DFT results

harmonic transition-state theory on rev-vdW-DF2 run on reaction Ru(dmpd)2* → Ru(CH3C(CH2)CHC(CH2)CH2)(dmpd)* + H* on Ru(10-15) precovered with 5.9 O per nm², 1.69 nm² cell, dmpd: 2,4-dimethylpentadienyl (remark: this method missed its lab check on clean surfaces' barriers; the layer rearranges into a higher form than its reference, and a lower one may exist; the search may have missed a lower arrangement of the layer; may be too fast, as any rise to the separated fragments isn't counted) finished: log10 of the forward rate constant in s⁻¹ (200 °C) = 8.4, log10 of the forward rate constant in s⁻¹ (300 °C) = 9.2, log10 of the forward rate constant in s⁻¹ (400 °C) = 9.7, log10 of the reaction probability per collision from the gas (300 °C, if the layer doesn't block it) = 0.0
harmonic transition-state theory on r2SCAN+rVV10//rev-vdW-DF2 run on surface reaction Rh(CH₂CHCH₂)₃_ads → Rh(CH₂CHCH₂)₂(CH₂CHCH)_ads + H_ads on Rh(111) with 7.6 × 10¹⁴ cm⁻² of preadsorbed CO, periodic surface cell of 1.57 square nanometres (remark: the same calculation in rev-vdW-DF2 missed its lab check on clean surfaces' barriers; an adsorbed state may be short-lived; the slab's lower magnetic state isn't used; may be too fast, as any rise to the separated fragments isn't counted) finished: log10 of the forward rate constant in s⁻¹ (200 °C) = 9.6, log10 of the forward rate constant in s⁻¹ (300 °C) = 10.2, log10 of the forward rate constant in s⁻¹ (400 °C) = 10.7
harmonic transition-state theory on rev-vdW-DF2 run on the reaction HCOOH* → HCO* + OH* on Ir(111) precovered with 3.9 CO per nm², 1.03 nm² cell (remark: this method missed its lab check on clean surfaces' barriers) finished: log10 of the forward rate constant in s⁻¹ (200 °C) = 7.3, log10 of the forward rate constant in s⁻¹ (300 °C) = 8.1, log10 of the forward rate constant in s⁻¹ (400 °C) = 8.7, log10 of the backward rate constant in s⁻¹ (300 °C, per site at unit coverages) = 10.8
harmonic transition-state theory on RPBE//rev-vdW-DF2 run on reaction Ru(dmbd)(CO)3* → Ru(CH3C(CH)C(CH2)CH3)(CO)3* + H* on Al/Ru-terminated RuAl(110), dmbd: 2,3-dimethylbutadiene finished: log10 of the forward rate constant in s⁻¹ (200 °C) = 11.0, log10 of the forward rate constant in s⁻¹ (300 °C) = 11.4, log10 of the forward rate constant in s⁻¹ (400 °C) = 11.7, log10 of the backward rate constant in s⁻¹ (300 °C, per site at unit coverages) = 1.3, log10 of the reaction probability per collision from the gas (300 °C) = -5.1
harmonic transition-state theory on rev-vdW-DF2 run on the reaction AlH3(N(CH3)3)* → AlH2(N(CH3)3)* + H* on Mo(110) precovered with 5.3 I per nm², 1.12 nm² cell (remark: this method missed its lab check on clean surfaces' barriers; it may split as it lands; may be too fast, as any rise to the separated fragments isn't counted) finished: log10 of the forward rate constant in s⁻¹ (200 °C) = 11.3, log10 of the forward rate constant in s⁻¹ (300 °C) = 11.7, log10 of the forward rate constant in s⁻¹ (400 °C) = 12.0